Computed values

HSE06 hybrid DFT gives Al substituting for Zn (site 3 of 4) in Mg3Zn4Se7 in R3m (25% Al) a calculated highest occupied to lowest unoccupied eigenvalue gap of 0.000 eV.